First-principles data

[PET-MAD-S 1.6 (machine-learned potential)] ordered GaAs0.25P0.75 (space group P-43m): V/N = 20.9 Å3/atom
[PBE] ordered Al0.25In0.75Sb (space group P-43m): V/N = 34.5 Å3/atom